rev-vdW-DF2 predicts that the reaction Ta((CH3)3CNH)N* → Ta((CH3)3CN)N* + H* on N-terminated ε-TaN(10-11) (remark: this method missed its lab check; the barrier may be too low, as DFT didn't follow the whole path) has an ETS − EIS, with the adsorbed reactant as initial state of 0.94 eV.

optB88-vdW//rev-vdW-DF2 predicts that the reaction Ru(EtCp)(dmpd)* → Ru(cyclo[C(CH2CH3)CCHCHCH])(dmpd)* + H* on Ru(10-15) (dmpd: 2,4-dimethylpentadienyl) (remark: the same calculation in rev-vdW-DF2 missed its lab check; the barrier may be far too high, as the path may not begin at the reactant's lowest pose) has an ETS − EIS, with the adsorbed reactant as initial state of 1.13 eV and a transition-state energy referenced to the vapor-phase reactant of -3.05 eV.

r²SCAN+rVV10//rev-vdW-DF2 predicts that the reaction W(CH3)6* → W(CH2)(CH3)5* + H* on W(110) (remark: the same calculation in rev-vdW-DF2 missed its lab check; a reactant or product has no intact minimum) has an ETS − EIS, with the adsorbed reactant as initial state of 0.43 eV and a transition-state energy referenced to the vapor-phase reactant of -0.62 eV.

rev-vdW-DF2 gives the elementary step SiHI₂* → SiI₂* + H* at the Co/Si-terminated (110) surface of CoSi₂ (remark: this method missed its lab check) an ETS − EIS, with the adsorbed reactant as initial state of 0.25 eV.

optB88-vdW//rev-vdW-DF2 gives SiCl₂F(ads) → SiCl₂(ads) + F(ads) on Si-terminated NbSi₂(10-12) (remark: the same calculation in rev-vdW-DF2 missed its lab check; the saddle has no imaginary mode on a rigid slab) an ETS − EIS, with the adsorbed reactant as initial state of 0.29 eV.

optB88-vdW//rev-vdW-DF2 gives the Br-transfer step from adsorbed SiBr₂(CH₃)₂ to the Mo(110) surface, SiBr₂(CH₃)₂* → SiBr(CH₃)₂* + Br* (remark: the same calculation in rev-vdW-DF2 missed its lab check; the barrier may be too low, as DFT didn't follow the whole path) an ETS − EIS, with the adsorbed reactant as initial state of 0.19 eV and a transition-state energy referenced to the vapor-phase reactant of -0.82 eV.

RPBE//rev-vdW-DF2 gives the reaction Ru(Me-amd)2(CO)2* → Ru(Me-amd)2(CO)* + CO* on Al-terminated RuAl(100) (Me-amd: N,N'-dimethylacetamidinate) (remark: DFT didn't follow the whole path) an ETS − EIS, with the adsorbed reactant as initial state of 1.03 eV and a transition-state energy referenced to the vapor-phase reactant of 0.96 eV.

r²SCAN+rVV10//rev-vdW-DF2 predicts that AlI₃(ads) → AlI₂(ads) + I(ads) on Al-terminated Al₃Ti(110) (remark: the same calculation in rev-vdW-DF2 missed its lab check; it probably has a faster way to split) has an ETS − EIS, with the adsorbed reactant as initial state of 0.00 eV and a transition-state energy referenced to the vapor-phase reactant of -2.47 eV.

rev-vdW-DF2 gives the H-transfer step from adsorbed CH₃N(C)CH₂ to the Ni(111) surface, CH₃N(C)CH₂* → CH₃N(C)CH* + H* (remark: this method missed its lab check) an ETS − EIS, with the adsorbed reactant as initial state of 0.71 eV.

rev-vdW-DF2 predicts that the reaction tmeda* → CH3N(CH3)CH2CHN(CH3)CH3* + H* on Ni-terminated δ-Ni2Si(100) (axes b < a < c) (tmeda: tetramethylethylenediamine) (remark: this method missed its lab check) has an ETS − EIS, with the adsorbed reactant as initial state of 1.18 eV and a transition-state energy referenced to the vapor-phase reactant of -1.29 eV.

optB88-vdW//rev-vdW-DF2 gives the reaction Ni(Cp)* → Ni* + (Cp)* on Al/Ni-terminated NiAl(110) (remark: the same calculation in rev-vdW-DF2 missed its lab check) an ETS − EIS, with the adsorbed reactant as initial state of 1.74 eV.

RPBE//rev-vdW-DF2 gives the Cl-transfer step from adsorbed BCl₃ to the Rh(111) surface, BCl₃* → BCl₂* + Cl* an ETS − EIS, with the adsorbed reactant as initial state of 0.02 eV and a transition-state energy referenced to the vapor-phase reactant of -0.02 eV.